Task: estimate the AMSET without the carriers' screening of phonons (r2SCAN's bands fitted to HSE06's, with spin-orbit coupling) result for PbSb2Te4 (R-3m).
Answer: S (AMSET, p = 10¹⁹ cm⁻³, T = 600 K) 252 μV K⁻¹ and hole POP scattering rate at 600 K (undoped crystal) 72.1 per ps